Calculated properties

amorphous SiO2 surface with OH at an areal density of 4.1 nm⁻², O atom (in a molecule with no bond to the surface; bonded to C; accepting 2 H bonds from O) of intact adsorbed MeCHO, areal coverage of 0.69 per square nanometer by r²SCAN on r²SCAN+rVV10 geometries (remark: one small patch, and a learned potential made the glass; the surface is metastable, as it has a lower form; at best metastable, as a reacted form is lower) => O Bader charge (ground state) -1.18 e